First-principles data

When a (10-10) surface slab of iron selenide (about 10 Å thick) is calculated with GGA-PBE, the density of states within about 0.2 eV of the Fermi level is 1.073 states/eV per atom, the spin polarisation near the Fermi level is -37.05 % and the largest spin moment on one atom is 2.212 μB.